compound & case & method & remark & electron impact energy at maximum σ$_{ion}$ [eV] \\
\hline
gaseous 4-ClC6H4NH2 & name: 4-chloroaniline & binary-encounter-Bethe (BEB) theory on Hartree-Fock orbitals with an ωB97M-V threshold & not checked against measurements & 74 \\
gaseous c-C6H12 & name: cyclohexane & binary-encounter-Bethe (BEB) theory on Hartree-Fock orbitals with an ωB97M-V threshold & not checked against measurements & 75 \\
gaseous GeN & name: germanium mononitride & binary-encounter-Bethe (BEB) theory on Hartree-Fock orbitals with an ωB97M-V threshold & not checked against measurements & 64 \\
gaseous NEtMe2 & name: ethyldimethylamine & binary-encounter-Bethe (BEB) theory on Hartree-Fock orbitals with an ωB97M-V threshold & not checked against measurements & 76 \\
gaseous CF3SO3H & name: trifluoromethanesulfonic acid & binary-encounter-Bethe (BEB) theory on Hartree-Fock orbitals with an ωB97M-V threshold & not checked against measurements & 114 \\
gaseous cod & name: 1,5-cyclooctadiene & binary-encounter-Bethe (BEB) theory on Hartree-Fock orbitals with an ωB97M-V threshold & not checked against measurements & 74 \\